Relaxed structures from a DFT study of Sn at the coincidence interface of Ru(0001) with Al-terminated α-Al2O3(0001)

They can include metastable forms and reference structures, such as a clean host or a free molecule. Learned potentials proposed many of the starting structures, and made any amorphous part.

A periodic cell (Al32O48Ru83Sn), relaxed in r2SCAN with the first 28 atoms held:
164
Lattice="8.113 4.684 0 -8.113 4.684 0 0 0 24.559" pbc="T T T"
O 1.325 0.843 20.121
O 0.068 3.117 20.121
O 2.665 3.068 20.121
O -2.732 3.185 20.121
O 5.381 3.185 20.121
O -1.391 5.41 20.121
O 6.722 5.41 20.121
O -3.988 5.459 20.121
O 1.325 5.527 20.121
O 4.125 5.459 20.121
O 0.068 7.801 20.121
O 2.665 7.752 20.121
Al -1.352 2.343 20.735
Al -5.408 4.685 20.735
Al 2.705 4.685 20.735
Al -1.352 7.027 20.735
Ru 0.008 1.559 23.191
Ru 2.704 1.57 23.191
Ru -4.048 3.901 23.191
Ru -1.353 3.912 23.191
Ru 1.346 3.899 23.191
Ru 4.064 3.901 23.191
Ru 6.76 3.912 23.191
Ru -2.71 6.241 23.191
Ru 0.008 6.243 23.191
Ru 5.403 6.241 23.191
Ru 2.704 6.254 23.191
Ru 1.346 8.583 23.191
Ru -4.056 2.343 0.689
Ru -1.352 2.342 0.66
Ru 1.353 2.344 0.69
Ru 4.058 2.342 0.691
Ru -8.112 4.683 0.69
Ru -5.409 4.683 0.66
Ru -2.705 4.685 0.695
Ru 0.002 4.683 0.687
Ru 2.704 4.683 0.654
Ru 5.41 4.685 0.696
Ru -1.353 7.027 0.658
Ru 1.353 7.026 0.696
Ru -0.001 1.56 2.801
Ru 2.704 1.563 2.802
Ru -4.057 3.901 2.807
Ru -1.352 3.901 2.8
Ru 1.35 3.901 2.82
Ru 4.054 3.9 2.803
Ru 6.76 3.903 2.807
Ru -2.708 6.245 2.806
Ru 0.001 6.244 2.8
Ru 2.702 6.244 2.802
Ru 5.408 6.245 2.806
Ru 1.35 8.585 2.806
Ru -4.056 2.341 4.938
Ru -1.351 2.342 4.947
Ru 1.352 2.34 4.946
Ru -5.409 4.681 4.94
Ru -2.707 4.684 4.941
Ru -0.001 4.683 4.938
Ru 2.704 4.683 4.94
Ru 5.411 4.684 4.945
Ru -1.355 7.026 4.935
Ru 0 9.366 4.938
Ru 4.057 2.341 4.951
Ru 1.352 7.023 4.955
Ru -2.703 1.565 7.082
Ru -0.015 1.552 7.066
Ru -4.053 3.9 7.072
Ru -1.361 3.898 7.063
Ru 1.343 3.906 7.077
Ru 4.065 3.895 7.06
Ru -5.399 6.238 7.059
Ru -2.708 6.244 7.091
Ru -0.003 6.25 7.061
Ru 2.703 6.257 7.066
Ru -1.351 8.582 7.072
Ru 1.347 8.58 7.082
Ru 1.353 2.335 9.129
Ru 2.708 4.684 9.132
Ru -4.051 2.346 9.212
Ru 4.05 2.344 9.223
Ru -1.35 2.357 9.222
Ru -5.408 4.674 9.191
Ru -2.703 4.676 9.211
Ru -0.014 4.69 9.16
Ru 5.416 4.686 9.19
Ru -1.347 7.026 9.213
Ru 1.337 7.014 9.221
Ru -0.003 9.358 9.211
Ru 6.691 3.877 11.249
Ru -4.063 3.973 11.248
Ru -0.017 1.591 11.257
Ru -1.405 3.895 11.307
Ru 4.096 3.962 11.259
Ru -5.447 6.187 11.256
Ru -2.653 6.208 11.251
Ru 2.66 6.243 11.26
Ru 5.47 6.206 11.254
Ru -0.014 6.289 11.308
Ru 1.411 8.542 11.254
Sn 1.348 3.897 11.495
Al 4.058 2.342 13.203
Al 4.058 7.023 13.205
Al -0.003 9.364 13.206
O 2.593 1.538 13.615
O 0.041 1.664 13.616
O -1.428 3.884 13.572
O 6.638 3.893 13.614
O -4.035 4.014 13.598
O 4.095 4.009 13.631
O 5.478 6.143 13.609
O -2.629 6.157 13.602
O 2.596 6.218 13.617
O 0.022 6.32 13.572
O 1.437 8.509 13.597
O 1.392 3.845 13.683
Al -0.03 4.702 14.311
Al -1.371 2.327 14.533
Al -1.358 7.049 14.532
Al -5.41 4.685 14.575
Al 2.73 4.686 14.581
Al 1.386 2.322 14.824
Al -2.745 4.658 14.776
Al 5.41 4.682 14.847
Al 1.347 7.068 14.783
O -1.264 5.464 15.628
O -0.064 3.19 15.661
O 1.305 5.4 15.654
O -1.341 0.91 15.769
O -2.622 3.06 15.751
O -5.417 3.22 15.754
O 2.714 3.234 15.789
O -6.673 5.418 15.763
O -4.136 5.411 15.753
O 3.943 5.411 15.784
O -2.596 7.727 15.772
O -0.101 7.762 15.756
Al 0.01 0.019 16.696
Al -4.042 7.001 16.699
Al 4.034 7.032 16.696
Al 0.001 4.687 16.843
Al -1.403 2.322 17.195
Al 2.758 4.647 17.224
Al -5.41 4.683 17.192
Al -1.347 7.092 17.204
O 0.022 1.485 17.931
O -2.779 6.264 17.929
O 2.762 6.305 17.935
O 2.801 1.633 17.956
O -4.041 3.786 17.953
O 4.111 3.77 17.968
O -1.268 3.96 17.957
O 1.261 3.953 17.963
O 6.851 4.014 17.961
O 0.001 6.147 17.957
O 5.274 6.274 17.96
O 1.24 8.632 17.954
Al 1.355 2.337 19.035
Al -2.708 4.684 19.032
Al 5.411 4.687 19.048
Al 1.354 7.032 19.034
Al 0.002 0.003 19.286
Al -4.058 2.343 19.286
Al 0 4.685 19.34
Al -4.054 7.025 19.288

A periodic cell (Al32O48Ru83Sn), relaxed in r2SCAN with the first 28 atoms held:
164
Lattice="8.113 4.684 0 -8.113 4.684 0 0 0 24.559" pbc="T T T"
O 1.325 0.843 20.121
O 0.068 3.117 20.121
O 2.665 3.068 20.121
O -2.732 3.185 20.121
O 5.381 3.185 20.121
O -1.391 5.41 20.121
O 6.722 5.41 20.121
O -3.988 5.459 20.121
O 1.325 5.527 20.121
O 4.125 5.459 20.121
O 0.068 7.801 20.121
O 2.665 7.752 20.121
Al -1.352 2.343 20.735
Al -5.408 4.685 20.735
Al 2.705 4.685 20.735
Al -1.352 7.027 20.735
Ru 0.008 1.559 23.191
Ru 2.704 1.57 23.191
Ru -4.048 3.901 23.191
Ru -1.353 3.912 23.191
Ru 1.346 3.899 23.191
Ru 4.064 3.901 23.191
Ru 6.76 3.912 23.191
Ru -2.71 6.241 23.191
Ru 0.008 6.243 23.191
Ru 5.403 6.241 23.191
Ru 2.704 6.254 23.191
Ru 1.346 8.583 23.191
Ru 0.001 0.001 0.7
Ru -4.054 2.342 0.689
Ru -1.351 2.342 0.658
Ru 1.353 2.342 0.693
Ru 4.056 2.342 0.689
Ru -5.409 4.685 0.658
Ru -2.703 4.685 0.7
Ru 0.001 4.687 0.689
Ru 2.705 4.685 0.665
Ru 5.41 4.686 0.693
Ru -1.351 7.028 0.658
Ru 1.353 7.028 0.693
Ru 0.001 1.563 2.817
Ru 2.702 1.563 2.818
Ru -4.057 3.902 2.809
Ru -1.351 3.905 2.809
Ru 1.349 3.904 2.809
Ru 4.058 3.902 2.809
Ru 6.759 3.905 2.818
Ru -2.706 6.247 2.809
Ru 0.001 6.248 2.818
Ru 2.705 6.249 2.809
Ru 5.409 6.244 2.818
Ru 1.352 8.586 2.817
Ru -4.055 2.343 4.947
Ru 4.055 2.342 4.947
Ru -1.357 2.35 4.941
Ru 1.357 2.352 4.947
Ru -5.4 4.686 4.942
Ru -2.704 4.685 4.949
Ru 0 4.686 4.947
Ru 2.704 4.685 4.944
Ru 5.398 4.686 4.947
Ru -1.356 7.019 4.942
Ru 1.357 7.019 4.947
Ru 0 0.001 4.972
Ru 0 1.578 7.044
Ru -6.748 3.896 7.044
Ru 6.745 3.897 7.044
Ru -2.711 1.567 7.086
Ru 2.71 1.566 7.086
Ru -4.053 3.897 7.085
Ru -1.349 3.912 7.085
Ru 1.347 3.913 7.085
Ru 4.051 3.896 7.085
Ru -2.714 6.246 7.085
Ru 0 6.239 7.086
Ru 2.712 6.246 7.086
Ru -4.056 2.343 9.246
Ru 4.056 2.343 9.246
Ru -1.385 2.382 9.234
Ru 1.387 2.382 9.232
Ru -5.358 4.696 9.233
Ru -2.704 4.686 9.231
Ru 0 4.686 9.246
Ru 2.705 4.686 9.233
Ru 5.359 4.696 9.232
Ru -1.368 6.98 9.232
Ru 1.369 6.98 9.233
Sn 0 0.002 9.327
Ru 2.631 1.525 11.294
Ru -1.407 3.886 11.288
Ru 1.403 3.88 11.287
Ru -4.045 3.961 11.287
Ru 4.053 3.962 11.288
Ru -2.66 6.21 11.287
Ru 2.657 6.215 11.289
Ru 5.478 6.202 11.294
Ru 0.004 6.329 11.294
Ru 0.004 1.734 11.373
Ru 6.611 3.822 11.372
Ru 1.499 8.501 11.373
Al 0 0.001 13.222
Al -4.053 2.342 13.289
Al 4.054 2.341 13.289
Al 0.001 4.688 13.289
O 2.575 1.525 13.594
O 0.035 1.679 13.618
O 1.444 3.813 13.601
O -1.476 3.87 13.6
O 6.643 3.876 13.618
O -4.024 4.03 13.6
O 4.09 4.029 13.601
O -2.611 6.156 13.6
O 2.58 6.213 13.601
O 5.507 6.153 13.594
O 0.033 6.378 13.594
O 1.436 8.5 13.618
Al -1.351 2.342 14.587
Al -5.41 4.685 14.587
Al 2.705 4.685 14.582
Al -1.351 7.028 14.587
Al -2.704 4.685 14.846
Al 1.351 2.341 14.852
Al 5.412 4.685 14.852
Al 1.352 7.03 14.852
O -2.628 3.066 15.75
O -4.144 5.429 15.75
O -1.339 5.56 15.75
O -1.345 0.882 15.762
O -0.089 3.086 15.755
O -5.396 3.22 15.755
O 2.716 3.219 15.752
O -6.677 5.41 15.762
O 1.43 5.408 15.752
O 3.968 5.428 15.751
O -2.626 7.749 15.755
O -0.09 7.763 15.762
Al 0.001 0.001 16.701
Al -4.056 2.344 16.704
Al 4.058 2.343 16.704
Al 0 4.684 16.704
Al -1.352 2.341 17.196
Al -5.41 4.686 17.196
Al 2.705 4.685 17.195
Al -1.35 7.028 17.196
O 0.023 1.452 17.956
O 2.791 1.637 17.956
O -4.035 3.795 17.954
O 4.078 3.795 17.954
O 1.247 3.94 17.954
O -1.268 3.977 17.954
O 6.846 3.979 17.956
O 0.022 6.134 17.956
O -2.809 6.282 17.954
O 2.789 6.32 17.954
O 5.301 6.284 17.956
O 1.246 8.624 17.956
Al 1.353 2.343 19.023
Al -2.704 4.685 19.022
Al 5.409 4.685 19.023
Al 1.353 7.027 19.023
Al 0.001 0.001 19.279
Al -4.056 2.343 19.279
Al 4.057 2.343 19.279
Al 0.001 4.685 19.279

A periodic cell (Al32O48Ru83Sn), relaxed in r2SCAN with the first 28 atoms held:
164
Lattice="8.113 4.684 0 -8.113 4.684 0 0 0 24.559" pbc="T T T"
O 1.325 0.843 20.121
O 0.068 3.117 20.121
O 2.665 3.068 20.121
O -2.732 3.185 20.121
O 5.381 3.185 20.121
O -1.391 5.41 20.121
O 6.722 5.41 20.121
O -3.988 5.459 20.121
O 1.325 5.527 20.121
O 4.125 5.459 20.121
O 0.068 7.801 20.121
O 2.665 7.752 20.121
Al -1.352 2.343 20.735
Al -5.408 4.685 20.735
Al 2.705 4.685 20.735
Al -1.352 7.027 20.735
Ru 0.008 1.559 23.191
Ru 2.704 1.57 23.191
Ru -4.048 3.901 23.191
Ru -1.353 3.912 23.191
Ru 1.346 3.899 23.191
Ru 4.064 3.901 23.191
Ru 6.76 3.912 23.191
Ru -2.71 6.241 23.191
Ru 0.008 6.243 23.191
Ru 5.403 6.241 23.191
Ru 2.704 6.254 23.191
Ru 1.346 8.583 23.191
Ru 0.002 0.001 0.686
Ru -4.055 2.343 0.692
Ru -1.351 2.343 0.657
Ru 1.354 2.343 0.704
Ru 4.057 2.343 0.687
Ru -5.409 4.686 0.656
Ru -2.701 4.684 0.694
Ru 0.001 4.684 0.686
Ru 2.705 4.684 0.657
Ru 5.408 4.684 0.694
Ru -1.351 7.027 0.664
Ru 1.353 7.029 0.694
Ru -0.001 1.559 2.815
Ru 2.706 1.562 2.815
Ru -6.763 3.905 2.815
Ru -4.055 3.903 2.807
Ru -1.351 3.904 2.815
Ru 1.35 3.905 2.815
Ru 4.056 3.901 2.814
Ru 6.759 3.906 2.807
Ru -2.706 6.244 2.807
Ru 0.002 6.245 2.807
Ru 2.703 6.247 2.807
Ru 5.407 6.245 2.807
Ru -4.056 2.342 4.941
Ru -1.364 2.346 4.938
Ru -5.406 4.674 4.938
Ru -0.008 4.693 4.937
Ru 2.713 4.693 4.938
Ru -4.045 7.029 4.938
Ru -1.352 7.027 4.942
Ru -0.003 9.356 4.938
Ru 1.352 2.342 4.971
Ru -2.703 4.685 4.952
Ru 5.408 4.684 4.951
Ru 1.353 7.027 4.952
Ru -0.025 1.543 7.029
Ru 1.348 3.933 7.029
Ru -5.382 6.234 7.029
Ru -4.053 3.901 7.085
Ru -1.355 3.908 7.085
Ru 4.062 3.904 7.086
Ru 6.756 3.902 7.085
Ru -2.703 6.243 7.084
Ru 0 6.248 7.085
Ru 5.403 6.242 7.085
Ru 2.703 6.25 7.084
Ru 1.35 8.583 7.085
Ru -4.057 2.342 9.25
Sn 1.352 2.342 9.236
Ru -1.4 2.357 9.23
Ru -5.397 4.638 9.231
Ru -2.708 4.687 9.228
Ru -0.037 4.717 9.248
Ru 2.74 4.718 9.23
Ru 5.413 4.687 9.229
Ru -4.009 7.042 9.247
Ru -1.352 7.026 9.24
Ru 1.353 7.022 9.228
Ru -0.01 9.318 9.247
Ru -1.409 3.874 11.289
Ru 6.703 3.881 11.289
Ru -4.051 3.979 11.289
Ru 4.059 3.968 11.288
Ru -2.656 6.206 11.287
Ru 2.638 6.213 11.29
Ru 5.471 6.205 11.289
Ru 0.011 6.306 11.287
Ru 1.406 8.554 11.288
Ru -0.055 1.577 11.355
Ru 1.394 3.944 11.355
Ru -5.393 6.191 11.356
Al -0.002 0.004 13.308
Al -4.056 2.343 13.281
Al 0.005 4.686 13.308
Al -4.057 7.023 13.308
O 2.574 1.534 13.63
O 0.041 1.69 13.63
O 1.443 3.805 13.63
O -1.478 3.868 13.595
O 6.633 3.868 13.601
O -4.023 4.029 13.606
O 4.089 4.031 13.595
O -2.608 6.152 13.601
O 2.58 6.212 13.606
O 5.501 6.156 13.605
O 0.034 6.376 13.601
O 1.447 8.497 13.595
Al -1.353 2.344 14.588
Al -5.408 4.683 14.588
Al 2.706 4.685 14.588
Al -1.352 7.027 14.584
Al -2.705 4.684 14.848
Al 5.409 4.686 14.848
Al 1.354 7.026 14.848
Al 1.353 2.343 14.862
O -1.342 0.876 15.757
O -2.626 3.067 15.755
O -0.093 3.086 15.764
O -5.398 3.219 15.755
O 2.719 3.223 15.765
O -6.681 5.404 15.764
O -4.143 5.426 15.757
O 1.43 5.41 15.757
O 3.969 5.426 15.755
O -1.339 5.561 15.752
O -2.628 7.749 15.752
O -0.088 7.771 15.752
Al -0.001 0 16.708
Al -4.056 2.343 16.704
Al 0.001 4.686 16.708
Al -4.055 7.026 16.708
Al -1.351 2.345 17.197
Al -5.41 4.685 17.197
Al 2.706 4.683 17.197
Al -1.352 7.027 17.195
O 0.022 1.452 17.958
O 2.79 1.636 17.958
O -4.035 3.794 17.956
O 4.08 3.794 17.958
O 1.246 3.941 17.958
O -1.268 3.979 17.958
O 6.846 3.977 17.955
O 0.022 6.137 17.956
O -2.809 6.282 17.955
O 2.79 6.319 17.956
O 5.303 6.283 17.956
O 1.246 8.623 17.958
Al 1.353 2.343 19.024
Al -2.704 4.685 19.023
Al 5.409 4.685 19.023
Al 1.353 7.027 19.023
Al 0.001 0.001 19.281
Al -4.056 2.343 19.279
Al 4.057 2.343 19.281
Al 0.001 4.685 19.281

A periodic cell (Al32O48Ru83Sn), relaxed in r2SCAN with the first 28 atoms held:
164
Lattice="8.113 4.684 0 -8.113 4.684 0 0 0 24.559" pbc="T T T"
O 1.325 0.843 20.121
O 0.068 3.117 20.121
O 2.665 3.068 20.121
O -2.732 3.185 20.121
O 5.381 3.185 20.121
O -1.391 5.41 20.121
O 6.722 5.41 20.121
O -3.988 5.459 20.121
O 1.325 5.527 20.121
O 4.125 5.459 20.121
O 0.068 7.801 20.121
O 2.665 7.752 20.121
Al -1.352 2.343 20.735
Al -5.408 4.685 20.735
Al 2.705 4.685 20.735
Al -1.352 7.027 20.735
Ru 0.008 1.559 23.191
Ru 2.704 1.57 23.191
Ru -4.048 3.901 23.191
Ru -1.353 3.912 23.191
Ru 1.346 3.899 23.191
Ru 4.064 3.901 23.191
Ru 6.76 3.912 23.191
Ru -2.71 6.241 23.191
Ru 0.008 6.243 23.191
Ru 5.403 6.241 23.191
Ru 2.704 6.254 23.191
Ru 1.346 8.583 23.191
Ru 0.001 0.001 0.687
Ru -4.056 2.344 0.687
Ru -1.351 2.343 0.665
Ru 1.353 2.343 0.692
Ru 4.058 2.343 0.692
Ru -5.406 4.684 0.659
Ru -2.703 4.684 0.692
Ru 0.001 4.685 0.687
Ru 2.704 4.684 0.659
Ru 5.41 4.685 0.692
Ru -1.352 7.029 0.659
Ru 1.353 7.027 0.698
Ru 0.001 1.56 2.814
Ru 2.704 1.562 2.807
Ru -6.761 3.903 2.807
Ru -4.054 3.901 2.816
Ru -1.352 3.906 2.814
Ru 1.349 3.902 2.815
Ru 4.056 3.902 2.807
Ru 6.76 3.907 2.815
Ru -2.705 6.246 2.807
Ru -0.001 6.245 2.807
Ru 2.704 6.246 2.807
Ru 5.406 6.244 2.814
Ru 1.364 2.345 4.944
Ru 4.056 2.342 4.942
Ru -5.408 4.684 4.946
Ru -2.712 4.693 4.943
Ru 0.008 4.693 4.938
Ru 2.704 4.684 4.946
Ru 5.405 4.673 4.944
Ru -1.352 7.027 4.946
Ru 1.352 7.026 4.948
Ru 4.045 7.029 4.938
Ru 0.004 9.357 4.937
Ru -1.352 2.342 4.967
Ru 0.023 1.545 7.03
Ru -1.35 3.932 7.03
Ru 5.382 6.233 7.031
Ru -6.759 3.903 7.084
Ru -4.061 3.903 7.084
Ru 1.355 3.908 7.085
Ru 4.05 3.901 7.085
Ru -5.405 6.241 7.084
Ru -0.002 6.248 7.084
Ru 2.701 6.242 7.084
Ru -2.705 6.25 7.085
Ru -1.35 8.583 7.084
Sn -1.353 2.342 9.244
Ru 4.056 2.342 9.249
Ru 1.401 2.356 9.229
Ru 5.396 4.635 9.229
Ru -5.412 4.686 9.23
Ru -2.74 4.719 9.229
Ru 0.037 4.718 9.247
Ru 2.708 4.686 9.23
Ru -1.352 7.022 9.229
Ru 1.352 7.027 9.238
Ru 4.007 7.041 9.247
Ru 0.011 9.319 9.247
Ru 2.64 1.526 11.29
Ru -6.706 3.875 11.287
Ru 1.402 3.867 11.288
Ru 6.703 3.879 11.289
Ru -4.05 3.966 11.288
Ru 4.058 3.978 11.289
Ru -2.64 6.207 11.289
Ru 2.651 6.213 11.289
Ru -0.002 6.307 11.287
Ru 0.068 1.575 11.356
Ru -1.396 3.957 11.356
Ru 5.385 6.18 11.356
Al 0.003 0.002 13.309
Al 4.057 2.342 13.278
Al -0.002 4.686 13.309
Al 4.057 7.024 13.309
O 2.58 1.53 13.608
O 0.03 1.689 13.629
O 1.448 3.811 13.595
O -1.477 3.866 13.629
O 6.633 3.868 13.594
O -4.023 4.032 13.594
O 4.092 4.028 13.608
O -2.614 6.153 13.608
O 2.576 6.21 13.602
O 5.505 6.156 13.629
O 0.034 6.375 13.603
O 1.448 8.495 13.602
Al -1.352 2.342 14.601
Al -5.406 4.686 14.584
Al 2.705 4.682 14.584
Al -1.354 7.027 14.584
Al 1.353 7.027 14.848
Al 1.353 2.341 14.855
Al -2.703 4.686 14.855
Al 5.408 4.684 14.855
O -1.341 0.875 15.765
O -2.628 3.067 15.765
O -0.086 3.085 15.765
O -5.394 3.217 15.75
O 2.714 3.221 15.757
O -6.68 5.405 15.758
O -4.145 5.425 15.757
O 1.427 5.406 15.751
O 3.965 5.426 15.759
O -1.34 5.565 15.759
O -2.624 7.75 15.757
O -0.088 7.773 15.75
Al 0.001 0 16.708
Al -4.057 2.342 16.708
Al 4.057 2.343 16.705
Al 0.001 4.686 16.708
Al -1.352 2.343 17.203
Al -5.408 4.686 17.195
Al 2.705 4.684 17.195
Al -1.353 7.026 17.195
O 0.023 1.451 17.959
O 2.789 1.636 17.956
O -4.036 3.794 17.958
O 4.079 3.793 17.956
O 1.247 3.942 17.958
O -1.267 3.979 17.959
O 6.847 3.976 17.958
O 0.023 6.137 17.956
O -2.811 6.282 17.956
O 2.788 6.319 17.956
O 5.302 6.282 17.959
O 1.247 8.623 17.955
Al 1.353 2.343 19.024
Al -2.704 4.685 19.024
Al 5.409 4.684 19.024
Al 1.353 7.027 19.023
Al 0.001 0.001 19.281
Al -4.056 2.343 19.28
Al 4.057 2.343 19.279
Al 0.001 4.685 19.281

A slab (Al32O48Ru83Sn), relaxed in r2SCAN with the first 28 atoms held:
164
Lattice="8.113 4.684 0 -8.113 4.684 0 0 0 35.43" pbc="T T F"
O 1.324 0.843 13.208
O 0.068 3.117 13.208
O 2.665 3.068 13.208
O -2.732 3.185 13.208
O 5.381 3.185 13.208
O -1.392 5.41 13.208
O 6.721 5.41 13.208
O -3.989 5.459 13.208
O 1.324 5.527 13.208
O 4.124 5.459 13.208
O 0.068 7.801 13.208
O 2.665 7.752 13.208
Al -1.352 2.343 13.822
Al -5.409 4.685 13.822
Al 2.704 4.685 13.822
Al -1.352 7.027 13.822
Ru 0.008 1.559 16.278
Ru 2.703 1.57 16.278
Ru -4.049 3.901 16.278
Ru -1.353 3.912 16.278
Ru 1.346 3.899 16.278
Ru 4.064 3.901 16.278
Ru 6.76 3.912 16.278
Ru -2.711 6.241 16.278
Ru 0.008 6.243 16.278
Ru 5.402 6.241 16.278
Ru 2.703 6.254 16.278
Ru 1.346 8.583 16.278
Al 0 0.001 6.501
Al -4.056 2.343 6.501
Al 4.057 2.343 6.501
Al 0 4.685 6.501
O 2.595 1.543 6.692
O 0.039 1.667 6.692
O 1.423 3.818 6.692
O -1.462 3.885 6.692
O 6.651 3.885 6.692
O -4.018 4.009 6.692
O 4.095 4.009 6.692
O -2.633 6.16 6.692
O 2.595 6.227 6.692
O 5.48 6.16 6.692
O 0.039 6.351 6.692
O 1.423 8.502 6.692
Al -1.352 2.343 7.596
Al -5.409 4.685 7.596
Al 2.704 4.685 7.596
Al -1.352 7.027 7.596
Al 1.352 2.343 7.854
Al -2.704 4.685 7.854
Al 5.409 4.685 7.854
Al 1.352 7.027 7.854
O -1.35 0.883 8.86
O -2.617 3.071 8.86
O -0.089 3.074 8.86
O -5.407 3.225 8.86
O 2.706 3.225 8.86
O -6.673 5.413 8.86
O -4.145 5.416 8.86
O 1.44 5.413 8.86
O 3.968 5.416 8.86
O -1.35 5.567 8.86
O -2.617 7.755 8.86
O -0.089 7.758 8.86
Al 0 0.001 9.742
Al -4.056 2.343 9.742
Al 4.057 2.343 9.742
Al 0 4.685 9.743
Al -1.352 2.343 10.195
Al -5.409 4.685 10.195
Al 2.704 4.685 10.195
Al -1.352 7.027 10.195
O 0.01 1.455 11.06
O 2.792 1.625 11.06
O -4.046 3.797 11.06
O 4.067 3.797 11.06
O 1.254 3.949 11.059
O -1.264 3.967 11.06
O 6.849 3.967 11.06
O 0.01 6.139 11.06
O -2.802 6.291 11.06
O 2.792 6.309 11.06
O 5.311 6.291 11.06
O 1.254 8.633 11.06
Al 1.352 2.343 12.045
Al -2.704 4.685 12.045
Al 5.409 4.685 12.045
Al 1.352 7.027 12.045
Al 0 0.001 12.316
Al -4.056 2.343 12.316
Al 4.056 2.343 12.316
Al 0 4.685 12.316
Ru -4.058 2.342 18.332
Ru -1.355 2.342 18.307
Ru 1.35 2.345 18.329
Ru 4.053 2.343 18.332
Ru -5.412 4.684 18.306
Ru -2.708 4.685 18.335
Ru 0 4.683 18.325
Ru 2.699 4.683 18.301
Ru 5.407 4.685 18.335
Ru 8.11 4.683 18.332
Ru -1.355 7.026 18.306
Ru 1.35 7.025 18.336
Ru -0.007 1.562 20.457
Ru 2.697 1.562 20.457
Ru -4.063 3.902 20.46
Ru -1.358 3.901 20.457
Ru 1.344 3.901 20.478
Ru 4.048 3.901 20.458
Ru 6.753 3.902 20.46
Ru -2.713 6.245 20.461
Ru -0.006 6.243 20.457
Ru 2.696 6.244 20.458
Ru 5.403 6.245 20.461
Ru 1.345 8.584 20.461
Ru -1.362 2.341 22.61
Ru 1.343 2.341 22.601
Ru 4.046 2.341 22.614
Ru -5.418 4.683 22.595
Ru -2.715 4.682 22.598
Ru -0.009 4.682 22.6
Ru 2.693 4.682 22.596
Ru 5.399 4.682 22.599
Ru 8.103 4.682 22.598
Ru -1.362 7.025 22.595
Ru 1.342 7.024 22.615
Ru 4.047 7.025 22.598
Ru -0.011 1.559 24.736
Ru 2.689 1.559 24.735
Ru -4.069 3.901 24.733
Ru -1.364 3.902 24.736
Ru 4.043 3.903 24.736
Ru 6.748 3.902 24.733
Ru -2.721 6.245 24.746
Ru -0.014 6.241 24.735
Ru 2.693 6.241 24.736
Ru 5.4 6.245 24.746
Ru 1.339 8.581 24.746
Ru 1.34 3.901 24.755
Ru 1.34 2.347 26.849
Ru -0.006 4.679 26.849
Ru 2.686 4.679 26.847
Ru -1.361 2.343 26.882
Ru 4.039 2.343 26.882
Ru -5.419 4.681 26.867
Ru -2.719 4.682 26.869
Ru 5.4 4.682 26.87
Ru 8.099 4.681 26.868
Ru -1.365 7.027 26.867
Ru 1.339 7.019 26.883
Ru 4.045 7.028 26.869
Ru -0.048 1.498 28.938
Ru -4.071 3.902 28.913
Ru -1.436 3.902 28.938
Ru 4.111 3.902 28.938
Ru 6.747 3.901 28.913
Ru -5.391 6.185 28.938
Ru -2.727 6.248 28.923
Ru 5.402 6.248 28.924
Ru -0.049 6.3 28.938
Ru 2.725 6.303 28.938
Ru 1.338 8.575 28.923
Sn 1.338 3.901 29.407
